With r2SCAN, we obtain for RuUS₃ (No. 62) a formation energy of -1.31 eV/atom.
With r2SCAN+U, we obtain for Na2InPuBr6 (R3) a theoretical band gap of 1.67 eV.